Simulation summary

HSE12s predicts that Sc4FeCoSi2Ge2 (space group No. 8) has a density of states within about 0.4 eV of the Fermi level of 0.423 states/eV per atom and an energy of mixing from Sc2FeSiGe and Sc2CoSiGe in the C2/m structure of -3.929 meV/atom. DFT-PBEsol gives Zn substituting for Ni in TiNiAl2 (space group P3m1) (1 in 9) a density of states within about 0.4 eV of the Fermi level of 0.702 states/eV per atom. hybrid DFT (HSE06) predicts that a neutral vacant Al site (12-fold site) in AgGa4Al3 (space group No. 2) (32-atom cell) has a density of states within about 0.4 eV of the Fermi level of 0.336 states/eV per atom. DFT-PBEsol predicts that Cd replacing Ag in Zr2AuAg (space group No. 139) (1 in 8) has a density of states within about 0.4 eV of the Fermi level of 0.916 states/eV per atom. DFT (r2SCAN) gives a neutral vacant N site (site 4 of 4) in Ga5N4As (space group No. 160) (30-atom cell) a density of states within about 0.4 eV of the Fermi level of 0.171 states/eV per atom. vdW-DF predicts that Rb2NaNbOF5 (space group I4mm) (remark: doubtful: the average over energy may be far from the value at the Fermi level itself, and can even change the other way) has a density of states within about 0.4 eV of the Fermi level of 0.285 states/eV per atom. DFT (r2SCAN) gives Hf replacing vanadium in Nb2V3Al (space group No. 166) (1 in 12) a density of states within about 0.4 eV of the Fermi level of 0.987 states/eV per atom. optB88-vdW gives Ga replacing Al (site 2 of 3) in La2Ir3CuAl4 (space group No. 21) (1 in 12) a density of states within about 0.4 eV of the Fermi level of 0.624 states/eV per atom. DFT (r2SCAN) predicts that a neutral Au vacancy (site 1 of 3) in NiAu5Cu6 (space group Cmmm) (36-atom cell) has a density of states within about 0.4 eV of the Fermi level of 0.348 states/eV per atom. DFT (LDA) predicts that Co substituting for Fe (8-fold site) in Fe3Ni (space group P2/m) (16.7% Co) has a density of states within about 0.4 eV of the Fermi level of 1.122 states/eV per atom, a spin polarisation near the Fermi level of -39.45 %, a net spin moment of the cell of 15.71 μB and a largest spin moment on one atom of 2.526 μB. DFT-PBEsol gives a neutral Ge vacancy in Ta2Mn3Ge (space group P63/mmc) (36-atom cell) a density of states within about 0.4 eV of the Fermi level of 1.059 states/eV per atom, a spin polarisation near the Fermi level of 37.70 %, a net spin moment of the cell of 13.26 μB and a largest spin moment on one atom of 1.078 μB. WC predicts that Ni4Si (space group I4/m) has a density of states within about 0.4 eV of the Fermi level of 1.169 states/eV per atom. DFT-PBEsol gives a neutral Te vacancy in La4As2TeS (space group Imma) (32-atom cell) a density of states within about 0.4 eV of the Fermi level of 0.510 states/eV per atom. DFT (r2SCAN) predicts that N substituting for C in Ti6GaC (space group R-3) (1 in 4) has a density of states within about 0.4 eV of the Fermi level of 0.906 states/eV per atom. DFT (r2SCAN) predicts that Fe5Al6 (space group C2/m) (remark: doubtful: it relaxed to a cell whose proportions differ from the given one's by over 8%) has a density of states within about 0.4 eV of the Fermi level of 0.467 states/eV per atom, a spin polarisation near the Fermi level of -29.14 % and a largest spin moment on one atom of 2.389 μB. DFT-PBEsol predicts that Mn replacing Cu (5-fold site) in Sr2MgCu3As4 (space group No. 21) (1 in 9) has a density of states within about 0.4 eV of the Fermi level of 0.220 states/eV per atom, a net spin moment of the cell of 3.37 μB and a largest spin moment on one atom of 2.788 μB. DFT-PBEsol gives N replacing O (next to 5 Ba and 1 La) in Ba4LaO5 (space group No. 79) (1 in 15) a density of states within about 0.4 eV of the Fermi level of 0.181 states/eV per atom. DFT (LDA) gives Si substituting for In (13-fold site) in In8GaSn6 (space group R-3) (1 in 16) a density of states within about 0.4 eV of the Fermi level of 0.472 states/eV per atom. DFT (r2SCAN) predicts that a neutral Cu-on-Pt antisite (next to 11 Cu and 1 Pt) in Pt3Cu8 (space group No. 12) (33-atom cell) has a density of states within about 0.4 eV of the Fermi level of 0.320 states/eV per atom. rev-vdW-DF2 predicts that PtSTe (space group No. 11) has a density of states within about 0.4 eV of the Fermi level of 0.337 states/eV per atom. OFR2 predicts that Ni replacing Zn (site 3 of 3) in MgLa2Zn4Si3 (space group No. 115) (25% Ni) has a density of states within about 0.4 eV of the Fermi level of 0.359 states/eV per atom. vdW-DF-cx predicts that a neutral vacant Al site in Pt7Al (space group No. 225) (32-atom cell) has a density of states within about 0.4 eV of the Fermi level of 1.025 states/eV per atom. mBEEF gives Rh2Cu5 (space group No. 15) a density of states within about 0.4 eV of the Fermi level of 0.897 states/eV per atom. hybrid DFT (HSE06) predicts that a neutral Pd-on-Zn antisite in VPd2Zn (space group No. 123) (32-atom cell) has a density of states within about 0.4 eV of the Fermi level of 0.454 states/eV per atom. hybrid DFT (HSE06) gives RhCuAl (space group No. 69) a density of states within about 0.4 eV of the Fermi level of 0.280 states/eV per atom. hybrid DFT (HSE06) gives Cr replacing Au in tetra-auricupride (AuCu) (1 in 16) a density of states within about 0.4 eV of the Fermi level of 0.222 states/eV per atom, a spin polarisation near the Fermi level of -4.32 % and a largest spin moment on one atom of 3.926 μB. hybrid DFT (HSE06) predicts that NbIr (space group No. 51) has a density of states within about 0.4 eV of the Fermi level of 0.695 states/eV per atom. SG4 predicts that Ti4TaGe3 (space group C2/c) has a density of states within about 0.4 eV of the Fermi level of 0.857 states/eV per atom. hybrid DFT (HSE06) gives a neutral Si vacancy (next to 3 Co and 1 Ni) in HfCoNiSi3 (space group R3m) (24-atom cell) a density of states within about 0.4 eV of the Fermi level of 0.341 states/eV per atom. hybrid DFT (HSE06) predicts that a neutral vacant La site in La3ScO (space group No. 221) (35-atom cell) has a density of states within about 0.4 eV of the Fermi level of 0.805 states/eV per atom. hybrid DFT (HSE06) predicts that Nb5CoRu5Pt (space group No. 44) has a density of states within about 0.4 eV of the Fermi level of 0.599 states/eV per atom. hybrid DFT (HSE06) predicts that a neutral vacant Ce site in CeNiGa6 (space group No. 123) (32-atom cell) has a density of states within about 0.4 eV of the Fermi level of 0.226 states/eV per atom and a largest spin moment on one atom of 0.994 μB.